formula; space group; system; measured; method; remark; result
1T-SnSe2; P-3m1; -; band gap 0.97 eV (CdI2 type, single crystal, 300 K, indirect, forbidden transitions, optical absorption edge); GW (G₀W₀@PBE); -; calculated energy band gap 0.8 eV
trigonal Cd2SeTe; P3m1; biaxial ε_∥ = -1%, (11-20) plane; -; LDA; -; strain perpendicular to the (11-20) plane 1.141 %
cubic AuIn3; Pm-3n; -; -; PET-OMat-S (machine-learned potential); without LO-TO splitting; highest optical phonon frequency at Γ 182 cm-1
ZB GaAs; -; biaxial ε_∥ = +1.5%, (001) plane; -; optB88-vdW; -; lowest ω_opt(Γ) (< 0 if imaginary) 246.5 cm-1